r2SCAN+U and HSE06 predicts that AgZnNiF6 [C2/c] has a total (electronic + ionic) dielectric constant of 6.